DFT results

- Si substituting for Co at the coincidence interface of Si-terminated CoSi2(111) with N-terminated WC-type TaN(0001), antisite coverage of 1 per 0.86 nm², lattice matching 7:12 (surface cells), θ = 10.9°, ε(TaN) = -2.2%, -2.2%: r2SCAN (remark: not checked against measurements; an idealized interface, with no sites tried inside the TaN; a lower structure may exist; the clean interface may be only metastable; the conductor would break within itself first; the fracture surfaces are metastable) free-surface segregation energy from a substitutional site in bulk CoSi2 (negative if bound) (antisite atom on the TaN fracture surface) -2.41 eV